With hybrid DFT (HSE06), we obtain for gold cobalt sulfide (AuCoS2) in R-3m an electron effective mass m* of 0.53 mₑ.
Calculations on Ca2GeS3 in P-3m1 with hybrid DFT (HSE06) yield an electron effective mass m* of 0.34 mₑ.
With r2SCAN-L, we obtain for ruthenium monosilicide in Pnma a density of states N(E) averaged over approximately EF ± 0.2 eV of 0.714 states/eV per atom.
With DFT (r2SCAN), we obtain for calcite (calcium carbonate) ((10-10) in-plane biaxial strain of +2.25%) a strain-induced change in total energy of 3.892 meV per atom and a ⟨σ∥⟩ (tension positive) of 2.506 GPa.
Calculations on aluminum monoselenide in R3m with HSE06+D3(BJ) yield a calculated band gap of 1.9 eV.
Calculations on Sc2N in P63mc (+3.6% biaxial strain in the (11-20) plane) with hybrid DFT (HSE06) (remark: without LO-TO splitting) yield a highest-frequency Γ mode without LO–TO splitting of 453 cm⁻¹.
With HSE06+D3, we obtain for GeCl2 in Pnma a calculated band gap of 2.4 eV.
Calculations on indium gallium aluminum phosphide (In2GaAlP4) in I-4 with r2SCAN+D4 yield an average high-frequency dielectric constant of 8.897 and a long-wavelength index of refraction (isotropic average) of 2.983.
With PET-OMAD-S (machine-learned potential), we obtain for D019 YMg3 in P63/mmc an elastic tensor component C44 of 22.50 GPa, a Voigt-Reuss-Hill Poisson ratio ν_VRH of 0.244, a polycrystalline P-wave velocity of 5.103 km/s, a transverse elastic wave velocity in the polycrystal of 2.967 km/s and a θD from elastic constants of 338.4 K.
Calculations on the Co-Ni-Ga compound CoNi2Ga in P4/mmm with DFT (PBEsol) yield an enthalpy of formation of -0.2 eV/atom.
With MACE-MPA-0 (machine-learned potential), we obtain for platinum palladium silicide (PtPdSi4) in P4/mmm a V/N of 16 A^3/atom.
Calculations on ZrPt2Ag in I4/mmm with hybrid DFT (HSE06) yield a calculated band gap of 0.0 eV.
Calculations on the La-Pt compound La4Pt in P2/m with DFT (PBEsol) yield a mass density of 7.557 g/cc, a mean nearest-neighbour (NN) spacing of 2.881 angstrom, a lattice constant a of 6.381 angstrom, a b of 3.983 angstrom, a c-axis lattice parameter of 6.500 angstrom and a lattice parameter β (conventional cell) of 92.97 deg.
Calculations on Pb4GeSe3Te2 in R3m with DFT (r2SCAN) yield an enthalpy of formation of -0.5 eV/atom.
Calculations on the Nb-Mo-Ru compound Nb3MoRu2 in Cmmm ((001) in-plane biaxial strain of -0.75%) with hybrid DFT (HSE06) yield a calculated band gap of 0.0 eV.
Calculations on FrCsKLaI6 in F-43m with hybrid DFT (HSE06) (remark: doubtful: the cell and its end members may not have kept one structure) yield an alloy formation enthalpy from the Fm-3m parent compounds Fr2KLaI6 and Cs2KLaI6 of 0.007 meV per atom.
With r2SCAN+SOC, we obtain for the Mg-Y-Al-Pb compound MgYAlPb2 in P3m1 an enthalpy of formation of -0.3 eV/atom.
With DFT (r2SCAN), we obtain for SrCu2O2 in I41/amd (+1.5% biaxial strain in the (001) plane) a frequency of the lowest Γ-point optical mode (negative values denote imaginary frequencies) of 63.11 cm⁻¹, a Tr(κL)/3 at 300 K of 2.132 W/mK, a lattice thermal conductivity perpendicular to the c axis at 300 K of 1.952 W/mK, a κph ∥ c at 300 K of 2.493 W/mK and an average lattice thermal conductivity of the isotopically pure crystal at 300 K of 2.143 W/mK.
Calculations on Mg4Zn4S7Se in P3m1 with DFT (PBEsol) yield a compression modulus of 65 GPa.
With DFT (PBEsol), we obtain for lanthanum palladium tin silicide (LaPdSn2Si) in I4mm a frequency of the lowest Γ-point optical mode (negative values denote imaginary frequencies) of 77.11 cm⁻¹.
With DFT (PBEsol), we obtain for francium rubidium potassium hydride (Fr2Rb3KH6) in Cm an average high-frequency dielectric constant of 3.263 and a long-wavelength index of refraction (isotropic average) of 1.806.
With PET-OMAD-S (machine-learned potential), we obtain for MgAgCu2 in I-4m2 a Hill shear modulus of 25.22 GPa, a polycrystalline Young's modulus (Hill) of 69.79 GPa, an elastic tensor component C11 of 109.0 GPa, an elastic tensor component C12 of 104.9 GPa, an elastic tensor component C13 of 84.64 GPa and an elastic tensor component C33 of 133.0 GPa.
With EAM (force field), we obtain for Cu2Al3 in P-3m1 (+2% uniaxial strain along [11-20]) a V/N of 14 A^3/atom.
With DFT (PBEsol), we obtain for the Ca-Ag-Mg compound CaAg5Mg in I-4m2 a frequency of the lowest Γ-point optical mode (negative values denote imaginary frequencies) of 62.63 cm⁻¹, a ρab (phonon-limited, 300 K) of 7.074 μΩ·cm, a phonon contribution to the c-axis resistivity at 300 K of 7.009 μΩ·cm, an electron-phonon coupling constant λ of 0.201 and a conduction-electron mean free path at 300 K of 19.84 nm.
Calculations on α-potassium hydrogen difluoride in I4/mcm with r2SCAN+D3(BJ) yield a frequency of the lowest Γ-point optical mode (negative values denote imaginary frequencies) of 98.03 cm⁻¹, an average high-frequency dielectric constant of 1.890, a long-wavelength index of refraction (isotropic average) of 1.375 and a refractive index difference ne − no of -0.022. As measured, it has a refractive index of 1.352 (at 589 nm, middle principal value).
With hybrid DFT (HSE06), we obtain for the Ca-Hf-Ir compound CaHf2Ir2 in I4/mmm a calculated band gap of 0.0 eV.
Calculations on magnesium potassium indium sulfide (Mg2KInS4) in I-42m with DFT (r2SCAN) (remark: doubtful) yield a hole effective mass (harmonic mean over directions) of 1.202 mₑ.
Calculations on Ba2IrO4 in I4/mmm (-0.5% biaxial strain in the (110) plane) with hybrid DFT (HSE06) yield a density of states N(E) averaged over approximately EF ± 0.2 eV of 0.392 states/eV per atom, a strain-induced change in total energy of 0.498 meV per atom and a ⟨σ∥⟩ (tension positive) of -1.094 GPa.
Calculations on Al4NP2As in R3m with mBJ yield a calculated lowest direct bandgap of 0.520 eV.
With SOGGA, we obtain for LaYPdZn in F-43m a frequency of the lowest Γ-point optical mode (negative values denote imaginary frequencies) of 51.97 cm⁻¹.
Calculations on tin silicide (SnSi3) in P-3m1 (uniaxial strain ∥ [0001]: +3%) with DFT (r2SCAN) yield a lattice constant a of 4.009 angstrom, a c-axis lattice parameter of 13.78 angstrom, a mass density of 3.515 g/cc, a mean nearest-neighbour (NN) spacing of 2.445 angstrom, a smallest first-neighbour distance of silicon of 2.402 angstrom and a maximum distance from Si to its first-shell neighbors of 2.670 angstrom.
Calculations on Hf2GeAs3 in P-4m2 with DFT-LDA (remark: doubtful) yield a density of states N(E) averaged over approximately EF ± 0.4 eV of 0.337 states/eV per atom.